Simulation summary

hybrid DFT (HSE06) run on interstitial H near the interface of SiO2 on relaxed Si0.25Ge0.75(001), 8.6 Å into the Si0.25Ge0.75 from interface 1, bonded to 1 Ge + 1 Si at charge +1, bonded to 1 Si at charge -1 (remark: one site in one model; this method missed its lab check; includes rebonding) finished: configuration coordinate displacement ΔQ for the +1/-1 transition = 7.0 amu^½ Å
HSE06 on r²SCAN+rVV10 geometries run on monolayer SnS2 on a polar monolayer of CuBiP2S6, √3×√3 on 1×1 cells, rotated by 30°, the polar layer strained to fit, the polar layer's dipole away from SnS2, which lies on its side without the Cu (remark: not checked against measurements) finished: valence band maximum relative to the vacuum above (at 0.47 of the way from Γ to M in the supercell's folded zone) = -6.840 eV, projected weight of the highest-energy valence band state on layer 1 from the bottom = 97 %, projected weight of the highest-energy valence band state on layer 2 from the bottom = 3 %, CBM vs. the upper vacuum level, at the folded-zone M point of the supercell = -4.937 eV, wavefunction weight on layer 1 from the bottom at the conduction band edge Ec = 2 %, wavefunction weight on layer 2 from the bottom at the conduction band edge Ec = 98 %
RPBE//rev-vdW-DF2 run on HF adsorbate on Si-terminated Mo₃Si(110) bearing 17.7 F atoms nm⁻², 1.35 nm² cell (remark: the same calculation in rev-vdW-DF2 missed its lab check on clean surfaces; the surface itself rearranges) finished: binding energy to the surface (negative if bound) = -0.04 eV, change in adsorption energy relative to the clean surface (positive = weaker binding) = -0.02 eV
transition-state theory with Eckart tunneling on PBE0-D3(BJ)//ωB97X-D3(BJ) run on protonolysis reaction Ga(CH₃)₃(g) + CH₃CH₂OH(g) → Ga(CH₃CH₂O)(CH₃)₂(g) + CH₄(g) (remark: the same calculation in ωB97M-V missed its lab check on rates) finished: log₁₀ of the rate coefficient in cm³ molecule⁻¹ s⁻¹ at 100 °C in the high-pressure limit = -18.0, log₁₀ of the rate coefficient in cm³ molecule⁻¹ s⁻¹ at 200 °C in the high-pressure limit = -17.3, log₁₀ of the rate coefficient in cm³ molecule⁻¹ s⁻¹ at 300 °C in the high-pressure limit = -16.8, log₁₀ of the rate coefficient in cm³ molecule⁻¹ s⁻¹ at 400 °C in the high-pressure limit = -16.5
rev-vdW-DF2//r²SCAN+rVV10 run on m-HfO₂(1̄11) chlorinated to 9.2 Cl per nm², ligand transfer Cl* + HCOOH → HCOO* + HCl, which hands HCOO to a top Hf atom (originally bonded to 4 O and 3 Cl), 1.31 nm² cell (remark: not checked against measurements; a far lower form of the product probably exists; includes the strain of a crowded layer) finished: ΔE from separated reactants to adsorbed products, prior to desorption = 0.39 eV
r²SCAN+rVV10 run on a shorted capacitor of polar (Pca21) Hf0.5Zr0.5O2 (001) between Ti-ended TiN(111) electrodes, 8 cation planes thick, ordered alloy, rock-salt TiN strained to fit the film, abrupt single-domain model, polarization counted from cubic fluorite, with W in place of the metal of the electrode's first plane at its top interface, polarized away from the top interface, at the interface that the polarization points toward (remark: not checked against measurements; the film became distorted at an interface; the film reconstructed here) finished: number of contacts per unit area between film Zr and electrode Ti atoms = 13.9 per nm², length of the shortest contact between zirconium in the film and titanium in the electrode = 2.88 Å, ⟨d⟩ of Zr(film)–Ti(electrode) contacts = 3.37 Å
hybrid DFT (HSE06) run on 3C-GaP, niobium-on-gallium substitution (Nb_{Ga}), charge +1, spin 1/2, about D2d symmetry, nucleus: P with 4 Ga at 2.35 to 2.36 Å, 5.96 Å from the atom with the most spin, mean of 8 alike finished: Voronoi spin population of the atom = 0.003 electrons, p-orbital spin population in the atom's PAW sphere = 0.001 electrons
DFT (r2SCAN) run on Ru-site Nb in amorphous Ru₈₀P₂₀, mean over sites (remark: this method missed its lab check; a learned potential made the glass; sites were chosen for an easy hop of the host's atom) finished: relative activation energy for vacancy hopping vs Ru (barrier difference less binding) = -0.73 eV